{"formula": "Ga7P3As4", "sg": "R3m, #160", "case": "point defect V(As)^0 (site 2 of 4), periodic cell with 42 atoms", "xc": "r2SCAN+D4", "remark": "doubtful: the moment doesn't fit the electron count, so bands are partly filled on this k-mesh", "calculated highest occupied to lowest unoccupied eigenvalue gap [eV]": 0.000}
{"formula": "Hf2GeSiO8", "sg": "Cmm2, #35", "case": "substitutional vanadium on the Si site, 1-in-4 replacement", "xc": "r2SCAN", "a-axis length [Å]": 6.461, "cell parameter along the b axis [Å]": 6.487, "lattice parameter c [Å]": 6.073, "average distance from the impurity site to the 6 nearest atoms [Å]": 1.938, "relative change in mean atomic volume [%]": 1.299}
{"formula": "Sc5Co4Ga", "sg": "P4/mmm, #123", "xc": "r2SCAN", "mean density of states in a window of roughly ±0.2 eV centred on EF [states/eV per atom]": 0.382, "max. atomic spin moment ms [μ_B]": 1.134}
{"formula": "Co2Ni3", "sg": "R-3m, #166", "xc": "PET-OMat-S (machine-learned potential)", "minimum optical phonon frequency ω_min at the Γ point (imaginary modes negative) [1/cm]": 89.21}